Calculated properties

m-hafnium dioxide, O-site F complexed with H at an interstitial site, defect charge 0, O site with CN = 3, host d(O–Hf) = 2.04–2.14 Å / r2SCAN / Bader charge of Hf (one atom 1.8 Å from the defect's centre) 2.60 e / Bader charge of O (one atom 2.4 Å from the defect's centre) -1.35 e / Bader charge of Hf (one atom 2.5 Å from the defect's centre) 2.65 e / Bader charge of O (one atom 2.6 Å from the defect's centre) -1.28 e / Bader charge of Hf (one atom 2.6 Å from the defect's centre) 2.65 e / Bader charge of O (one atom 2.7 Å from the defect's centre) -1.29 e